1. GaAl2Ru12 [I4/m, #87]: GGA-PBEsol density of states within about 0.4 eV of the Fermi level 1.159 states/eV per atom, energy of mixing from Ru4Ga and Ru4Al in the I4/m structure -1.099 meV/atom
2. Ag4Cu [I4/m]: r2SCAN+SOC (remark: doubtful: it includes the strain energy of another functional's geometry) energy of formation 0.07 eV/atom
3. AgPtLa2Mg4 [Amm2, #38]: r²SCAN volume 24.4 Å³/atom
4. Al6IrLa [P4/mmm, #123], Y at the La position, 1-in-4 replacement: GGA-PBEsol substitution energy 0.47 eV